DFT results

Calculations on a neutral Cs vacancy (V_Cs) in CsFe2S3 (C2/m, #12) (24-atom cell, from the pure elements) with DFT-HSE06 (remark: doubtful: it includes the strain energy of another functional's geometry) yield a defect formation enthalpy ΔHf of 4.26 eV. Calculations on neutral H in an interstitial position (H_i) in La2HfO5 (Cmcm, #63) (48-atom cell, from the pure elements) with DFT-PBEsol yield a defect formation enthalpy ΔHf of 1.36 eV. With DFT (LDA), we obtain for a neutral Au vacancy (V_Au) (next to 1 Co, 1 Cu and 6 Sn) in CoAu2Cu3Sn6 (P3m1, #156) (36-atom cell, from the pure elements) (remark: doubtful: it includes the strain energy of another functional's geometry) a defect formation enthalpy ΔHf of 1.45 eV. Calculations on a neutral N vacancy (V_N) (site 3 of 4) in Al6N4PSb (Cm, #8) (24-atom cell, from the pure elements) with DFT-HSE06 (remark: doubtful: it includes the strain energy of another functional's geometry) yield a defect formation enthalpy ΔHf of 2.57 eV. With DFT-HSE06, we obtain for a neutral Pt interstitial in Mg2Pt6B (P4/mmm) (36-atom cell, from the pure elements) (remark: doubtful: it includes the strain energy of another functional's geometry) a defect formation enthalpy ΔHf of 2.18 eV. With vdW-DF-C09, we obtain for a neutral Nb vacancy (V_Nb) in NbSiC2 (Pmn21, #31) (32-atom cell, from the pure elements) (remark: doubtful: it includes the strain energy of another functional's geometry) a defect formation enthalpy ΔHf of 3.18 eV. With DFT-PBEsol, we obtain for the neutral F self-interstitial (F_i) in Cs2CoS2F (P-3m1, #164) (24-atom cell, from the pure elements) a defect formation enthalpy ΔHf of -2.24 eV. Calculations on the neutral Mg self-interstitial (Mg_i) in SrMgZn (P31m, #157) (27-atom cell, from the pure elements) with PET-MAD-S 1.6 (machine-learned potential) yield a defect formation enthalpy ΔHf of 1.49 eV. With MS-PBEl, we obtain for a neutral Ba vacancy (V_Ba) (site 2 of 2) in Ba3ScBi2O9 (P-3m1, #164) (30-atom cell, from the pure elements) (remark: doubtful: it includes the strain energy of another functional's geometry) a defect formation enthalpy ΔHf of 6.87 eV. With r²SCAN+D3(BJ)+SOC, we obtain for a neutral Sb antisite on the P site (Sb_P) in InGaPSb (I212121, #24) (32-atom cell, from the pure elements) (remark: doubtful: it includes the strain energy of another functional's geometry) a defect formation enthalpy ΔHf of 0.52 eV. Calculations on a neutral Se interstitial in MgSc5Se6 (C2/m) (36-atom cell, from the pure elements) with r²SCAN+rVV10 yield a defect formation enthalpy ΔHf of 2.21 eV. With r²SCAN+SOC, we obtain for a neutral S antisite on the Hg site (S_Hg) (site 3 of 3) in CdHg3Zn2S6 (P3m1, #156) (36-atom cell, from the pure elements) (remark: doubtful: it includes the strain energy of another functional's geometry) a defect formation enthalpy ΔHf of 2.37 eV. With MACE-MPA-0 (machine-learned potential), we obtain for a neutral Sc vacancy in Sc2IrAl (Fm-3m) (32-atom cell, from the pure elements) a defect formation enthalpy ΔHf of 0.20 eV. Calculations on a neutral Au-on-In antisite (site 2 of 3) in Pd4AuIn3 (P4/mmm) (32-atom cell, from the pure elements) with PET-OMAD-S (machine-learned potential) yield a defect formation enthalpy ΔHf of 0.83 eV. With DFT-PBEsol, we obtain for a neutral Au vacancy (V_Au) (site 1 of 3) in Ba2Au4Zn3Ga (P-4m2, #115) (30-atom cell, from the pure elements) a defect formation enthalpy ΔHf of 1.04 eV. With DFT-r2SCAN, we obtain for a neutral Zn antisite on the Au site (Zn_Au) in Pd4AuZn5 (P4/mmm, #123) (40-atom cell, from the pure elements) a defect formation enthalpy ΔHf of 0.31 eV.